Calculated properties

Crystal  Space group  System  Functional  Remark  Result
monoclinic gallium(III) oxide  -  complex of Ga-site Ca and Ga-site In, charge -1, on the Ga site with 6 O at 1.94 to 2.07 Å, atom: In with 6 O at 2.08 to 2.22 Å, part of the defect  PBEsol ΔSCF on r²SCAN geometries  such values missed their lab check, which had only other elements  ΔE_B(In 3d) relative to In_Ga (q = 0) -0.40 eV
a bilayer of PtSSe (Se-Pt-S from the bottom) on PtSSe (S-Pt-Se from the bottom) sliding from AbC AbC to AbC BcA stacking  -  sites lettered from the bottom, anions in capitals  rev-vdW-DF2  not checked against measurements  lattice constant set equal to that of the freestanding monolayer 3.628 angstrom
a-SiO2 surface at a coverage of 4.1 OH/nm²  -  band of the bend of OH bonded to Si (mixed with the bend of OH bonded to Ru and Si; the lower in wavenumber of 2 such; one mode per cell) at the reacting site before the step O-H* + O-Ru(EtCp)* → (O)2Ru* + EtCpH (earlier: Ru(EtCp)(dmpd) binds at O-H and loses dmpd as Hdmpd; dmpd = 2,4-dimethylpentadienyl), 1.5 nm² surface cell  rev-vdW-DF2  not checked against measurements; one small patch, and a learned potential made the glass  I_IR per cell (E ⊥ surface) 8.7 km/mol
Al_Mg-doped MgZnO2 (Pmc21) at 6.25% site fraction, 1.3×10²¹ Al/cm³  -  ordered alloy, neutral dopants in a periodic supercell, undoped r2SCAN lattice parameters, without SOC  HSE06 on r²SCAN geometries  this method missed its lab check  a-axis optical effective mass of the pure host with the Fermi level rigidly shifted to give the same electron density 0.480 m₀; rigid-band electron optical mass along [010] of the dopant-free host at the same carrier concentration 0.496 m₀; c-axis electron conductivity mass of the pristine host under equivalent rigid-band n-type doping 0.488 m₀
Mo-Al compound Mo3Al  Pm-3n, no. 223  Ni solute, Δμ_i ≤ 0 and vacancy E_f ≥ 0 as the only bounds on the rich limits, no limits from other compounds  r2SCAN  this method missed its lab check; this route is in doubt  Q (V_Mo mechanism, equilibrium, Mo-rich, from the most stable site) 6.74 eV; Al-rich equilibrium activation enthalpy of diffusion via V_Mo, with its most stable site as the zero of energy 5.43 eV
molybdenum  Im-3m, no. 229  Al-S complex formed by replacing two Mo atoms with one Al and one S, periodic simulation cell of 108 sites  RPBE on rescaled r²SCAN geometries  not checked against measurements; may not be converged with the k-mesh; only an order of magnitude, with no vibrational entropy  equilibrium log₁₀[c_pair/(c_1 c_2)] in dilute solution at 100 °C (c_1 and c_2 for unpaired atoms, all concentrations per host atom) 0.9; equilibrium log₁₀[c_pair/(c_1 c_2)] in dilute solution at 400 °C (c_1 and c_2 for unpaired atoms, all concentrations per host atom) 0.8
4-atom zinc cluster on the (0001) surface of titanium  -  putative global minimum, unreacted with the surface  RPBE  the same calculation in r2SCAN+rVV10 missed its lab check; a larger cell may hold a lower, longer shape; the slab's magnetism may be an artefact  island binding energy per atom with respect to well-separated adatoms (> 0 if bound) 0.04 eV; E_(N−1) + E_1 − E_N (adsorbed clusters and isolated adatom) 0.02 eV; formation energy per atom relative to the bulk metal -0.49 eV; E_bind per atom, free-atom reference (positive = stable) 1.23 eV; energy to split into supported clusters of 2 and 2 atoms 0.07 eV
gallium antimonide  -  B_i diffusion, path: the lowest for long-range travel, charge +1  r2SCAN  a rival form or path lies close; not checked against measurements  diffusion barrier at -1.5% volume change under isotropic (hydrostatic) strain 0.808 eV; diffusion barrier at +1.5% volume change under isotropic (hydrostatic) strain 0.703 eV; migration energy at -2% biaxial strain in the (001) plane for the most favorable orientation 0.741 eV; migration energy at +2% biaxial strain in the (001) plane for the most favorable orientation 0.621 eV; activation energy for migration in the most favorable orientation, uniaxially stressed along [110] to -1% strain 0.797 eV; activation energy for migration in the most favorable orientation, uniaxially stressed along [110] to +1% strain 0.737 eV
amorphous mixed oxide of indium, gallium and zinc in the atomic proportions 10:1:1  -  In atom (bonded to 5 O; 3.12 Å from the defect) at interstitial H (charge -1; as H on metal; nearest metals Ga at 1.6 Å, In at 2.9 Å, In at 3.1 Å, Zn at 3.2 Å and In at 3.3 Å)  r2SCAN  such values missed their lab check, which had only other elements; a learned potential made the glass; the structure isn't a minimum in HSE06; usually not the lowest form at this charge; the sign means little, as η is near 1  ¹¹⁵In nuclear quadrupole coupling constant (C_Q) -84 MHz; η_Q 0.97
BiSbTe3  P2/m, no. 10  Pd interstitial, ordered alloy  r²SCAN+rVV10 with HSE06 band edges  a lower state may be missing; a further charge may be stable; this method missed its lab check  sole stable charge state 0.00 e
B-doped silica glass with B/Si = 4/15 (simulated as Si30B8O72)  -  reaction B-O + HCl → B-Cl + H-O of one molecule with one B-O bond, single representative site, bond length 1.36 Å, bond angle 143° at the leaving O, nearest neighbors 3 O for the attacked B and 1 B and 1 Si for the leaving O  r²SCAN+rVV10  the glass is a bond-switching model  computed gamma-point energy gap of the simulation cell before exposure to the molecule 6.21 eV; computed reactant-state energy gap of the cell at the Gamma point (molecule alongside) 6.13 eV; computed HOMO–LUMO gap of the product cell at Γ 5.91 eV
Nb4N3 (niobium nitride)  I4/mmm, no. 139  vacancy-mediated migration of Ti, occupying the Nb lattice site, associated with a missing Nb atom  PBEsol on r²SCAN geometries  not checked against measurements  vacancy–solute binding energy, positive for attraction 0.00 eV
amorphous mixed oxide of indium, gallium and zinc in the atomic proportions 1:4:1  -  O atom (bonded to 2 Ga and 1 Zn; to 2 Ga and 2 Zn without the defect; 2.22 Å from the defect) at an O vacancy (charge +2; the missing O was bonded to 2 Ga and 1 Zn; nearest metals Ga at 2.2 Å, Zn at 2.5 Å, Ga at 2.9 Å, Ga at 3.0 Å and Ga at 3.2 Å)  HSE06 on r²SCAN geometries  such values missed their lab check; a learned potential made the glass; includes a lasting rearrangement of the glass  C_Q(¹⁷O) 6.32 MHz
gallium(III) nitride  -  complex of Ga-site Mn and Ga-site Zn, charge +1, spin 1, about Cs symmetry, nucleus: Mn with 4 N at 1.75 to 1.83 Å, part of the defect and with the most spin  HSE06  not checked against measurements  ⁵⁵Mn quadrupole coupling constant C_Q 9.66 MHz; quadrupolar asymmetry parameter η_Q 0.51
surface reaction RhH(CO)4_ads → Rh(CO)4_ads + H_ads on Rh(111) with 7.9 × 10¹⁴ cm⁻² of preadsorbed CO  -  supercell area of 1.01 nm²  optB88-vdW//rev-vdW-DF2  the same calculation in rev-vdW-DF2 missed its lab check on clean surfaces' barriers; a bond is so stretched that an adsorbate may be little more than its pieces; a ligand is bound by another atom than usual; a pose with a barely broken bond is lower; an adsorbed state may be short-lived; only an estimate, as no saddle converged  reaction barrier measured from the adsorbed reactant 0.06 eV
gas-phase DEA reaction TaF4(NiPr2) + e⁻ → TaF3(NiPr2) + F⁻  -  -  B2GP-PLYP-D3(BJ)//ωB97X-D3(BJ)  not checked against measurements  0 K thermochemical threshold energy 2.72 eV
NH2-treated Si dangling bond (N3 back-bonded) near the Si3N4/GaN interface on the polar faces  -  amorphous Si3N4 on GaN(000-1) (N face), interface no. 2, 1.0 Å from the interface into the Si3N4  HISS  one site in one model; shallow levels aren't counted; a lower structure may be missing; the carrier is trapped on other atoms nearby  stable charge state at the VBM of GaN 1 e; stable charge state at the CBM of GaN 0.00 e
monoclinic HfO2(001) on amorphous SiO2  -  O vacancy (charge -2; 5.9 Å into the monoclinic HfO2 from the interface; nearest its centre are Hf at 1.8 Å, Hf at 1.9 Å and Hf at 2.0 Å) in a stack  PBEsol on HSE06 geometries  atoms' shifts narrowly missed their lab check; one small model of the interface  defect-induced O 1s BE shift in the initial-state approximation (one atom, 3.5 Å from the defect center) -0.35 eV; defect-induced Hf 4f BE shift in the initial-state approximation (one atom, 3.6 Å from the defect center) -0.52 eV; defect-induced O 1s BE shift in the initial-state approximation (one atom, 3.7 Å from the defect center) -0.28 eV
bimolecular gas-phase insertion step SiF2 + Nb(CH3)3Cl2 → Nb(SiF2CH3)(CH3)2Cl2  -  -  ωB97M-V//ωB97X-D3(BJ)  -  Eckart tunneling coefficient of the highest-lying transition state at 100 °C 1; Eckart tunneling coefficient of the highest-lying transition state at 200 °C 1; Eckart tunneling coefficient of the highest-lying transition state at 300 °C 1; Eckart tunneling coefficient of the highest-lying transition state at 400 °C 1
monoclinic hafnia  -  complex of Hf-site Lu and O-site S, charge -1, on the O site with 3 Hf at 2.04 to 2.14 Å, atom: Lu with 6 O at 2.14 to 2.33 Å and 1 S at 2.63 Å, part of the defect  r²SCAN ΔSCF  such values missed their lab check, which had only other elements  ΔE_B(Lu 4d) relative to Lu_Hf (q = -1) 0.14 eV; initial-state term of ΔE_B(Lu 4d) (reference: Lu on the Hf site, defect charge -1) 0.27 eV; final-state component of the Lu 4d CLS (vs. Lu_Hf with q = -1) -0.13 eV
bare (0001) face of beta-Si3N4  -  N atom (bonded to 2 C and W, and to Si of the surface; one of 2 alike) of intact adsorbed W(NtBu)2(NMe2)2, surface concentration Γ = 0.67 nm⁻²  r²SCAN ΔSCF on r²SCAN+rVV10 geometries  its lab check passed, but had no case like this; the surface is metastable, as it has a lower form; partly dissociated, with a bond stretched by over 18%  N 1s core-level binding energy (CLBE, from the surface's pre-adsorption vacuum level, aligned to one measured peak) 404.78 eV; N 1s chemical shift referenced to the substrate's own N 1s line 2.14 eV; initial-state part of BE(N 1s) − BE(substrate N 1s) 2.30 eV; ΔBE_final(N 1s) vs. substrate peak -0.16 eV
a-InGaO (In:Ga = 2:1)  -  H atom (of a hydroxyl; nearest O at 1.020 and 1.54 Å; its O has In at 2.17 Å (which has 6 O), In at 2.20 Å (6 O), In at 2.44 Å (6 O)) at interstitial H (charge +1; as a hydroxyl; nearest metals In at 2.5 Å, In at 2.6 Å, In at 2.8 Å, Ga at 2.8 Å and In at 3.1 Å)  r2SCAN  such values missed their lab check, which had only other elements; a learned potential made the glass  quadrupolar coupling C_Q(²H) 0.151 MHz; η_Q 0.08
H diffusion in the fcc Ir matrix, away from grain boundaries  -  -  PBEsol  the same calculation in r2SCAN missed its lab check  diffusion barrier of interstitial H 0.43 eV
Al substituting for Si at the coincidence interface of tetragonal MoSi2(110) with Si-terminated 3C-SiC(111)  -  solute coverage 1 atom per 0.71 nm², 4:9 coincidence cell, 0.1° rotation, SiC strained -2% and -2.3%  r2SCAN  this method missed its lab check; an idealized interface, with no sites tried inside the SiC; includes a transfer of charge that parted faces wouldn't have  solute-induced change in the work of separation per solute atom in the Rice-Wang model, solute on the SiC side after fracture (negative = embrittling) 0.01 eV; change in interfacial work of separation ΔW_sep per area, solute on the SiC side after fracture 0.00 J m⁻²
reaction Zr(CH3)2Cp2(g) + 2 SiH3N(CH3)2(g) → ZrSi2(s) + 2 CH3NCH2(g) + 6 C2H4(g)  -  -  optB88-vdW//rev-vdW-DF2  this method missed its lab check, putting depositions too far uphill  ΔE_rxn (electronic) 4.00 eV; reaction free energy at 200 °C with each gas at 1 bar 0.38 eV; reaction free energy at 300 °C with each gas at 1 bar -0.38 eV; reaction free energy at 400 °C with each gas at 1 bar -1.13 eV
CH2CCH2O(ads) on Co(0001)  -  -  rev-vdW-DF2  -  net Bader charge of the adsorbate -1.00 e; work function shift on adsorption at 1 adsorbate per 0.85 nm² -0.69 eV; highest harmonic wavenumber of the adsorbate 2989 cm-1
rock-salt lead(II) sulfide  -  B interstitial, best-case growth conditions for incorporation, μ_B = -0.15 eV with the elemental standard state as zero  r²SCAN+rVV10 with HSE06 band edges  a lower state may be missing; not checked against measurements  defect formation energy at the valence band maximum (q = +3) 0.87 eV; defect formation energy at the valence band maximum (q = +2) 1.63 eV; defect formation energy at the valence band maximum (q = +1) 2.24 eV; E_form (E_F at midgap) 2.07 eV
titanium trialuminide  I4/mmm, no. 139  argon trapped by the aluminum vacancy, most stable of the nonequivalent Al vacancy sites  RPBE on rescaled r²SCAN geometries  not checked against measurements; the lowest interstitial has a host atom off its site, which may take a high barrier to reach; in the undisturbed crystal it would dissolve less, bind to vacancies much more strongly and perhaps move faster  log10 of the vacancy concentration per host atom required to trap 50% of the Ar at 100 °C -58.2; log10 of the vacancy concentration per host atom required to trap 50% of the Ar at 400 °C -32.2; log10 of the vacancy concentration per host atom required to trap 50% of the Ar at 800 °C -20.2
hexagonal wurtzite-phase CdSe, space group P6₃mc (No. 186), with Al on 6.25% of the Cd sites (1.1×10^21 cm^-3)  -  neutral dopant repeated periodically, cell clamped at the dopant-free r2SCAN+rVV10 lattice, SO coupling ignored  r2SCAN  the same calculation in HSE06 missed its lab check  c-axis electron conductivity mass of the pristine host under equivalent rigid-band n-type doping 0.449 m₀; optical effective mass for E ⊥ c (pure host, rigid bands, equal electron count) 0.481 m₀
gas-phase ion-pair formation e⁻ + AsH(OiPr)2 → As(OiPr)2⁺ + H⁻ + e⁻  -  -  PBE0-D3(BJ)//ωB97X-D3(BJ)  not checked against measurements  0 K thermochemical threshold energy 8.82 eV
rock-salt CaO supercell with 1 of its 16 Ca atoms replaced by Mg  -  stress-free, space group Im-3m, pseudocubic axes a ≤ b ≤ c, single domain at 0 K and fixed strain  LDA  not checked against measurements  relative permittivity ε_r in the c direction from the D–E chord between ±1 MV/cm 16.2; electric-field-induced polarisation in the c direction at 1 MV/cm 1.35 μC cm⁻²; volumetric capacitive energy density at 1 MV cm⁻¹ along c 0.67 J/cm³
Gd-substituted polar orthorhombic Hf0.5Zr0.5O2 with Gd on 12.5% of cation sites and 3.12% of the O sites vacant to compensate it  -  epitaxially strained to the (111) plane of the polar phase at -2% biaxial strain, in its own lowest-energy orientation, single Hf14Zr14Gd4O62 SQS  r²SCAN+rVV10  not checked against measurements  pseudocubic lattice parameter, shortest axis 5.074 angstrom; intermediate edge length of the pseudocubic cell 5.111 angstrom; longest pseudocubic axis 5.222 angstrom